Computed values

Ru(0001) (clean), band of the C-H stretch of CH3 bonded to Ru and Si (the higher in wavenumber of 2 such; 2 modes per cell) at the reacting site before the step SiMe3* → SiMe2* + Me* (earlier: SiMe3(NMe2) dissociates at its bond to NMe2), lateral cell size 1.0 nm²
functional: GGA-PBEsol
remark: not checked against measurements
absolute IR intensity A per cell (E-field perpendicular to the surface): 4.9 km/mol